At the r²SCAN level, W5MoN6 [P3m1] shows a formation energy from the elements of -0.15 eV atom⁻¹.

At the PBEsol level, Ba2Al3InSe4Te4 [Pm] shows a formation energy from the elements of -1.01 eV atom⁻¹.

According to PBEsol, Mg$_{2}$Zn$_{3}$S$_{4}$Se [R3m] has a formation energy from the elements of -1.02 eV atom⁻¹.

According to PBEsol, BaMg3S4 [P63/mmc] has a formation energy from the elements of -1.57 eV atom⁻¹.

According to PBEsol, Zn$_{2}$Si [Fm$\bar{3}$m] has a formation energy from the elements of 0.11 eV atom⁻¹.

At the PBEsol level, ordered PbS$_{0.5}$Se$_{0.5}$ [I4$_{1}$/amd] shows a formation energy from the elements of -0.54 eV atom⁻¹.

At the PBEsol level, Ti$_{2}$Co$_{3}$Al [P4/mmm] shows a formation energy from the elements of -0.50 eV atom⁻¹.

According to LDA, Pb4SnS5 [I4/mmm] has a formation energy from the elements of -0.74 eV atom⁻¹.

At the rVV10 level, Hf2ThO3I6 [Cm] shows a formation energy from the elements of -2.16 eV atom⁻¹.

According to HSE06, NbMoAs2 [Imm2] has a formation energy from the elements of -0.57 eV atom⁻¹.

According to HSE06, NbRhNi$_{2}$ [P4/mmm] has a formation energy from the elements of -0.39 eV atom⁻¹.

According to r2SCAN+rVV10, PbVAsO6 [P312] has a formation energy from the elements of -1.85 eV atom⁻¹.

According to RPA@r2SCAN, HgSiPH [P3m1] has a formation energy from the elements of -0.05 eV atom⁻¹.

At the PBEsol+D3(BJ) level, Li$_{2}$SrPbBi$_{2}$ [P$\bar{3}$m1] shows a formation energy from the elements of -0.62 eV atom⁻¹.

At the LDA level, BaCa$_{2}$MgO [P4/mmm] shows a formation energy from the elements of -1.27 eV atom⁻¹.

According to PBEsol, SrRhF6 [R-3] has a formation energy from the elements of -2.44 eV atom⁻¹.

At the HSE06 level, Zr$_{4}$CN$_{3}$ [Pm$\bar{3}$m] shows a formation energy from the elements of -1.67 eV atom⁻¹.

According to HSE06, MgIn$_{2}$SiO$_{6}$ [R$\bar{3}$] (remark: doubtful: it includes the strain energy of another functional's geometry) has a formation energy from the elements of -2.13 eV atom⁻¹.

According to r2SCAN+SOC, BaMg$_{2}$AgZn [I4mm] has a formation energy from the elements of -0.18 eV atom⁻¹.

According to MACE-MPA-0 (machine-learned potential), Ti$_{3}$Ni$_{2}$Ag$_{3}$ [P$\bar{6}$2m] has a formation energy from the elements of -0.16 eV atom⁻¹.

At the PBEsol level, Ba$_{2}$PI [P$\bar{3}$m1] shows a formation energy from the elements of -1.50 eV atom⁻¹.

According to HSE06, ScAlIn [F$\bar{4}$3m] has a formation energy from the elements of -0.16 eV atom⁻¹.

At the PET-MAD-S 1.6 (machine-learned potential) level, YNbS$_{4}$ [P2/c] shows a formation energy from the elements of -1.59 eV atom⁻¹.

According to rVV10, MgGe$_{3}$O$_{4}$ [I4mm] has a formation energy from the elements of -1.51 eV atom⁻¹.

According to HSE06, Sc2Ni3Rh3B4 [Cmmm] has a formation energy from the elements of -0.66 eV atom⁻¹.

At the PBEsol level, HfIrAg$_{2}$ [P4/mmm] shows a formation energy from the elements of -0.18 eV atom⁻¹.

At the HSE06 level, LuCu$_{2}$GaS$_{4}$ [I$\bar{4}$] shows a formation energy from the elements of -1.05 eV atom⁻¹.

According to optB88-vdW, rhombohedral AuMg₂N [R3m] (remark: doubtful: it includes the strain energy of another functional's geometry) has a formation energy from the elements of -0.84 eV atom⁻¹.

According to MS1, MgZn$_{2}$Ge$_{3}$As$_{6}$ [C2] (remark: doubtful: it includes the strain energy of another functional's geometry) has a formation energy from the elements of -0.17 eV atom⁻¹.

At the r2SCAN+D3(BJ) level, InScO$_{3}$ [R3c] shows a formation energy from the elements of -2.86 eV atom⁻¹.

At the MS-PBEl level, Nb2Pd [P4/nmm] shows a formation energy from the elements of -0.25 eV atom⁻¹.

At the PBEsol level, LuCu$_{2}$O$_{4}$ [I4$_{1}$/a] shows a formation energy from the elements of -1.71 eV atom⁻¹.